DFT results

SevenNet-l3i5+D3(BJ) (machine-learned potential) predicts that monoclinic Pd$_{2}$RbCs$_{3}$Se$_{4}$ in Cm, #8 has an E$_{f}$ of -0.9 eV atom⁻¹.